Calculated properties

At the r2SCAN meta-GGA level, Cs1 Mg2 O10 P3 (space group Pbcn) shows a ΔEf of -2.68 eV per atom.
At the r2SCAN+U level, Nb18 Ni1 O36 Ti5 (space group P3) shows a ΔEf of -2.75 eV per atom.
At the r2SCAN meta-GGA level, In2 N1 Sr4 (space group I4₁/amd) shows a net spin moment of 0.00 Bohr magnetons per atom.
At the r2SCAN meta-GGA level, Rb4RuO4 (space group C2/m) shows a ΔEf of -1.36 eV per atom.
According to r2SCAN+rVV10, the (110) face of Ga2 Ge1 Te1 (space group I-42d) has an electron affinity at the semilocal level of 3.85 eV and an ionisation potential from a semi-local functional of 4.76 eV.
According to r2SCAN+U+rVV10, the (100) face of Cd1 Cu1 F4 (space group I4/mcm) has a γ_surf of 0.71 J m-2.
According to r2SCAN meta-GGA, F6 Np1 Tl2 (space group Cmcm) has a theoretical density of 8.05 g/cc, an energy above the lowest-energy combination of other phases of -2 meV atom⁻¹ and an E_coh of 4.64 eV per atom.
According to r2SCAN+rVV10, Hf1 O4 W1 (space group P2/c) has a ΔEf of -2.79 eV per atom.
According to r2SCAN+rVV10, the (120) face of Ba1 C2 N4 Zn1 (space group Pbca) has a γ_surf of 0.75 J m-2.
At the r2SCAN meta-GGA level, Ga4 Li1 Ni3 (space group R-3m) shows a ΔEf of -0.35 eV per atom.
According to HSEsol, P1 Sb31 Si16 Zn16 (space group C2) has a theoretical density of 5.19 g/cc and an energy above the lowest-energy combination of other phases of 44 meV atom⁻¹.
According to RPBE, the (102) face of tetrapalladium sulfide (space group P-42₁c) has a γ_surf of 0.80 J m-2.
At the DFT (PBEsol) level, Ge4 Sc5 (space group Pnma) shows a ΔEf of -0.91 eV per atom.
According to r2SCAN meta-GGA, the (0001) surface of Zr6N (space group P-3m1) has a γ_surf of 1.89 J m-2.
At the r2SCAN meta-GGA level, Gd1 Hg5 (space group Cmmm) shows a largest local moment of 7.19 μB, a saturation magnetisation μ_0M_s of 0.00 T, a magnitude of the spin polarization at the Fermi level of 0.00 % and an energy change from FM to the most stable non-FM ordering of -13 meV per magnetic atom.
According to r2SCAN+rVV10, the (31-2) face of Er2 Ga3 Rh1 (space group Cm) has a γ_surf of 1.49 J m-2.
At the r2SCAN meta-GGA level, the (112) face of Ge1 Th2 (space group I4/mcm) shows a γ_surf of 1.34 J m-2.
According to r2SCAN meta-GGA, the (100) face of Ag1 Pd2 Pr2 (space group P4/mbm) has a work function φ of 3.63 eV.
According to r2SCAN meta-GGA, the (102) face of Hf1 Ru2 Ti1 (space group P4/mmm) has a work function φ of 4.42 eV.
According to G0W0@r2SCAN (with r2SCAN's spin-orbit coupling added), Cs2Hg3Se4 (space group Ibam) has a theoretical direct bandgap Eg,dir (G0W0 with SOC) of 2.61 eV and a theoretical G0W0+SOC direct–fundamental gap difference of 0.00 eV.
According to the study of a defect (r2SCAN, against HSE06's band edges), Cuᵢ in moganite (silica) (space group C2/c) has a defect formation energy for a midgap Fermi level, minimized over the allowed atomic chemical potentials of 2.32 eV and a formation energy of the interstitial with the Fermi level at midgap, referenced to the pure element of 2.32 eV.
At the r2SCAN meta-GGA level, Bi1 La3 Te2 (space group Cmmm) shows a theoretical energy band gap of 0.00 eV.
According to r2SCAN meta-GGA, the (011) face of Si1 W2 (space group Fddd) has a work function φ of 4.30 eV.
At the r2SCAN meta-GGA level, the (114) surface of ThPd5Au2 (space group I4/mmm) shows an E_ads(C) from r2SCAN of 2.971 eV, an E_ads of CH₃ (r2SCAN) of 0.70 eV and a r²SCAN adsorption energy difference ΔE_C − ΔE_CH₃ of 2.27 eV.